1. uncovered (111) face of copper, Cl atom (bonded to Sb) of intact adsorbed SbCl3, at a coverage of 1.14/nm²: r²SCAN ΔSCF on r²SCAN+rVV10 geometries (remark: its lab check passed, but had no case like this; at best metastable, as a reacted form is lower; a charge-transfer final state, so the main line may lie higher) binding energy Eb of the chlorine 2p3/2 level with respect to the Fermi energy after calibration to one experimental line 197.86 eV
2. (101)-oriented α-cristobalite SiO2 with a single-silanol surface concentration of 4.9 × 10¹⁴ cm⁻², Cl atom (in ClMoO2; bonded to Mo) of the adsorbed product of the step O-SiMe3* + MoO2Cl2 → O-MoO2Cl* + SiMe3Cl (earlier: SiMe3(NMe2) binds at O-H and loses NMe2 as HNMe2), at a coverage of 0.61/nm²: HSE06 ΔSCF on r²SCAN+rVV10 geometries (remark: its lab check passed, but had no case like this; the product may have lower forms) EB(Cl 2p3/2) (adsorbate-free surface E_vac = 0, calibrated to one experimental line) 205.56 eV